According to HSE06, Ba16CaPt7O24 (space group Amm2, #38) has a net magnetic moment of 0.00 μB/atom.

According to r2SCAN, LiTa4Os5(110) surface (space group C2/m, #12) has a surface energy of 2.98 J/m2.

According to r2SCAN+rVV10, Li3NbSe4 (space group Pmn21, #31) has a density of 3.58 g/cm³ and a cohesive energy of 3.93 eV/atom.

At the r2SCAN level, Nd2TbTaN4(20-1) surface (space group C2/c, #15) (remark: on (20−1), with the saddle 0.29 eV below the gas) shows a barrier to splitting gaseous NH3 in r2SCAN of 0.00 eV.

At the r2SCAN level, Ba2SrMgTa2O9(11-20) surface (space group P-3m1, #164) shows a surface energy of 1.24 J/m2.

At the r2SCANh level, CaCoSc2SbI4 (space group R3m, #160) shows a volume of 32.3 Å³/atom.

According to PBEsol, Ti7C6(02-21) surface (space group R-3, #148) has a work function of 3.18 eV.

At the r2SCAN level, Sn32GeS7F48 (space group R3, #146) shows a volume of 19.5 Å³/atom.

At the r2SCAN level, Ni2CuZn (space group P4/mmm, #123) shows a shear modulus of 68 GPa and a Young's modulus of 182 GPa.

At the r2SCAN level, Ba2Ag2O5 (space group P42/m, #84) shows a bulk modulus of 75 GPa.

At the HSE06 level, LiSr4BiTe3 (space group P63/mmc, #194) shows a theoretical least direct gap of 2.37 eV and a theoretical band gap with spin-orbit coupling of 0.96 eV.

According to r2SCAN, In34WN36(10-10) surface (space group P3, #143) has a surface energy of 1.51 J/m2.

At the optB86b-vdW level, LiAlNb2Se4Cl3 (space group R3, #146) shows a volume of 25.3 Å³/atom.

At the HSE06+TS (on r2SCAN+U+rVV10's structures) level, Cu(NO3)2 (space group P21/c) (scheme: MBD-FI, parts: layers) shows an exfoliation energy in HSE06+TS of 14.2 meV/Å².

According to r2SCAN, BaIrF6 (space group R-3) has a bulk modulus of 43 GPa.

According to r2SCAN, chalcopyrite-type ZnSiP2 has a density of 3.41 g/cm³, an energy above competing phases of -156 meV/atom and a cohesive energy of 3.63 eV/atom. Measurements on it find a density of 3.39 g/cm³ (X-ray).